Calculations on C12H12S4 in P2_1/c (at 1 GPa) with r²SCAN+D3(BJ) (remark: without LO-TO splitting) yield a highest Γ-point phonon frequency of 3123 cm^-1. Calculations on Rb2SrCdBi2 in P-4m2 with DFT (r2SCAN) (remark: doubtful) yield a harmonic mean of the directional hole effective masses of 0.661 m_0. With DFT (r2SCAN), we obtain for alpha-quartz SiO2 in P3221 a median of the energy distribution of optical transitions of 14.30 eV. Calculations on SrVSbO6 in P1 with DFT (r2SCAN) yield an atomic volume of 13.9 Å³ per atom. With DFT (r2SCAN), we obtain for BeZn4S3Se2 in I-4m2 a calculated band gap of 2.70 eV. With DFT (r2SCAN), we obtain for Cu2SnTe3 in Cmc2_1 a D(E) averaged from about 0.4 eV below to about 0.4 eV above EF of 0.246 states/eV per atom. Calculations on ZrV2N in Cmmm (at 15 GPa) with DFT (r2SCAN) yield an a-axis lattice constant of 4.483 Å, a b-axis length of 7.873 Å, a lattice parameter c of 2.827 Å, a mass density of 6.894 g/cm3, a mean nearest-neighbour distance of 2.038 Å and a minimum distance from Zr to its nearest neighbors of 2.242 Å. Calculations on Zr3GeO8 in I-42m (-0.8% uniaxial strain along [001]) with hybrid DFT (HSE06) yield a calculated minimum direct energy gap of 5.958 eV, an energy relative to the unstrained structure of 0.758 meV atom⁻¹ and a tension-positive uniaxial stress of -2.476 GPa. With DFT (r2SCAN), we obtain for GaAlP2 in R3m (on the lattice of GaAlAs2) a me* of 0.13 m_0. With DFT (r2SCAN), we obtain for a two-dimensional structure of cadmium iodide a mean nearest-neighbour distance of 3.015 Å, a height difference Δz between the highest and lowest atoms of 3.434 Å, an a-axis lattice constant of 4.292 Å and a ⟨d⟩ from the I site to its 3 NNs of 3.015 Å. With HSE06+BSE, we obtain for C6H16B2Cl4N2 in P-1 a binding energy Eb of the lowest-energy direct exciton of 1.684 eV, a lowest dipole-allowed exciton energy of 6.228 eV and a 589 nm refractive index with excitonic contributions included of 1.716. With SevenNet-0 (machine-learned potential), we obtain for Mg2CdS2Te in P3m1 (remark: without LO-TO splitting) a highest Γ-point phonon frequency of 278 cm^-1. With DFT (r2SCAN), we obtain for ScSbRu2O6 in C2/m a D(E) averaged from about 0.2 eV below to about 0.2 eV above EF of 0.557 states/eV per atom. With DFT (PBEsol), we obtain for Rh3IrAl4 in P4/mmm (-2% biaxial strain in the (110) plane) a D(E) averaged from about 0.2 eV below to about 0.2 eV above EF of 0.290 states/eV per atom, an energy relative to the unstrained structure of 14.78 meV atom⁻¹ and an average in-plane stress (tensile positive) of -9.360 GPa. With mBEEF, we obtain for Sn4Pb2STe5 in P3m1 (-3% uniaxial strain along [11-20]) (remark: doubtful: the cells may differ in a second way, such as a distortion that only some of them made, so their differences needn't come from the stated change) a calculated band gap of 0.24 eV. With hybrid DFT (HSE06), we obtain for La4NiO8 in Cmmm (remark: doubtful) a me* of 1.75 m_0. With AM05, we obtain for TeSe in P1 an E_f of -0.02 eV/atom. Calculations on C9H5N in P-1 (at 2 GPa) with B3LYP yield a calculated minimum direct energy gap of 4.215 eV. Calculations on BaCu2SnGe in I4mm (-1.2% biaxial strain in the (001) plane) with r²SCAN+SOC yield a D(E) averaged from about 0.2 eV below to about 0.2 eV above EF of 0.369 states/eV per atom. Calculations on MoSn2 in Fddd with hybrid DFT (HSE06) yield a calculated band gap of 0.00 eV. Calculations on AlGaTe2 in Cm (-1.5% biaxial strain in the (001) plane) with GLLB-SC yield a calculated band gap of 1.65 eV. Calculations on MnGaAl2 in I4/mmm with MACE-MPA-0 (machine-learned potential) yield a single-crystal elastic constant C44 of 59.76 GPa, a ν_VRH of 0.217, a longitudinal sound velocity vl (polycrystalline) of 5.834 km s⁻¹, a vt (polycrystal) of 3.508 km s⁻¹ and a Debye temperature from elastic constants of 477.8 K. With DFT (r2SCAN), we obtain for LiNbIrAl in P-42m (-0.8% biaxial strain in the (100) plane) a D(E) averaged from about 0.4 eV below to about 0.4 eV above EF of 0.189 states/eV per atom, an energy relative to the unstrained structure of 1.441 meV atom⁻¹ and an average in-plane stress (tensile positive) of -1.978 GPa. With DFT (r2SCAN), we obtain for BeZn4Se3Te2 in Imm2 a harmonic mean of the directional hole effective masses of 0.306 m_0.